Within r2SCAN meta-GGA, spinel magnesium scandium selenide [Fd-3m, no. 227] is found to have a V/N of 24.9 A^3/atom. Os12Ir5B17 [P3m1] was studied in r2SCAN meta-GGA, where its V/N equals 10.4 A^3/atom.